CsSnBi [Imm2] / r2SCAN+rVV10 / cell volume per atom: 42 Å^3/atom
Mn<sub>5</sub>CoGa<sub>2</sub> [Pmn2<sub>1</sub>] / r²SCAN / calculated band gap: 0.0 eV
K<sub>2</sub>AgP [Cmcm] / DD-RSH-CAM with spin-orbit coupling / calculated smallest vertical gap relative to the band gap E<sub>g</sub>, both from DD-RSH-CAM: 0.12 eV
Ac2BiSb [R-3m] / r2SCAN+rVV10 / total magnetic moment per atom: 0.0 Bohr magnetons per atom
Mn<sub>6</sub>Ge<sub>11</sub>O<sub>28</sub> [P-1] / r2SCAN+U+rVV10 (remark: the magnetic order is undecided) / maximum magnetic moment on an individual atom: 4.19 μ_B / saturation magnetization: 0.24 T / energy advantage of parallel spin alignment over the best alternative arrangement: -1 meV per magnetic atom
BiTeF [R-3m] / HSE / calculated direct band gap: 1.80 eV
SrMnP2 [Amm2] / r²SCAN / mass density: 3.94 g/cm³ / cohesive energy: 3.93 eV/atom
Li8Fe2Pd9 [P-3m1] / a learned potential, which relaxed it where DFT didn't / MLIP equilibrium volume V<sub>0</sub>: 13.45 Å^3/atom / MLIP formation energy of the MLIP-relaxed structure: -0.327 eV/atom / MLIP E<sub>hull</sub> (MLIP-relaxed structure): 34 meV/atom